Simulation summary

r2SCAN-D4/SMD//B3LYP-D4 predicts that the oxidation of the Ge–Ge bond in the Ge model cluster Ge(GeH3)3-GeH3 by aqueous H2SO5 (extra explicit H2O: 3, etchant: 1 M and preassociated, oxidation: single-step) (remark: this method missed its lab check; the change with temperature is unreliable; another saddle is lower in this method; ωB97M-V's barriers for Ge and SiGe are far above those from measured etch rates) has a log10 of the pseudo-first-order Eyring rate constant per bond in s⁻¹ at 80 °C and 1 mol/L preassociated etchant of -2.7 and a log10 of the pseudo-first-order Eyring rate constant per bond in s⁻¹ at 130 °C and 1 mol/L preassociated etchant of -1.9. LC-ωPBE-D3(BJ)/SMD//B3LYP-D4 gives the NH3-facilitated splitting of the Si–N linkage of Si(NH2)2F-N(SiH3)2 (a molecular model of silicon nitride) by water in aqueous media (3 added explicit waters, c(etchant) = 1 mol/L, along the associative path) (remark: this method missed its lab check; the change with temperature is unreliable; probably overstates the barrier, as another protonated group would leave first; ωB97M-V's Si-N barriers are far below those from measured etch rates) a base-10 logarithm of the per-bond Eyring rate in s⁻¹ at 80 °C and an etchant concentration of 1 mol L⁻¹ of 2.1. PBE0-D3(BJ)/SMD//B3LYP-D4 gives acid-promoted Sc-O bond hydrolysis of Sc(OH)2(H2O)-OSi(OH)3 by H3O⁺ in aqueous solution (cluster model of Sc silicate) (1 M etchant, +3 explicit H2O, hydrolytic cleavage) (remark: this method missed its lab check; the change with temperature is unreliable; the metal has fewer neighbors than in many solids, so may react far more easily than its film; the metal may hold too few waters; ωB97M-V's barriers on metals are below measured ones; forms with a further bridge, which can be much lower, were left out) a base-10 logarithm of the per-bond Eyring rate in s⁻¹ at 80 °C and an etchant concentration of 1 mol L⁻¹ of 5.5 and a base-10 logarithm of the per-bond Eyring rate in s⁻¹ at 160 °C and an etchant concentration of 1 mol L⁻¹ of 6.7. PBE0-D3(BJ)/SMD//B3LYP-D4 predicts that the aqueous cleavage of the Ta-O bond of TaO(OH)2-OTaO(OH)2 (a cluster model of Ta2O5) by F⁻ (no further explicit waters, etchant at 1 mol/L, a path on which the metal first binds the new group) (remark: this method missed its lab check; the change with temperature is unreliable; the metal has fewer neighbors than in many solids, so may react far more easily than its film; the metal may hold too few waters; with so few waters the barrier may be far off; ωB97M-V's barriers on metals are below measured ones; forms with a further bridge, which can be much lower, were left out) has a base-10 logarithm of the per-bond Eyring rate in s⁻¹ at 80 °C and an etchant concentration of 1 mol L⁻¹ of 2.0.